Calculated properties

r2SCAN+rVV10 predicts that a shorted capacitor of tetragonal (P4mm) PbZr0.5Ti0.5O3 (001) between TiN(001) electrodes (16 cation planes thick, ending in (Zr,Ti)O2 below and PbO above, ordered alloy, rock-salt TiN strained to fit the film, abrupt single-domain model, polarized toward the top interface, planes counted from the interface that the polarization points away from) (remark: not checked against measurements; the electrode is strained by up to 5.5%) has a density of states at the Fermi level in cation plane 7 of 1.2e-06 per eV per cation, a density of states at the Fermi level in cation plane 8 of 1.4e-05 per eV per cation, a density of states at the Fermi level in cation plane 9 of 6.5e-06 per eV per cation, a density of states at the Fermi level in cation plane 10 of 0.00011 per eV per cation, a density of states at the Fermi level in cation plane 11 of 0.00012 per eV per cation and a density of states at the Fermi level in cation plane 12 of 0.0013 per eV per cation.